Task: estimate the r²SCAN+U result for BiVSbO$_{6}$ (space group No. 15).
Answer: conduction-band effective mass 31° off the bc-plane normal 1.3 m0, electron effective mass along an axis tilted 4 degrees from [10−1] 2.6 m0 and electron effective mass along the b axis 8.5 m0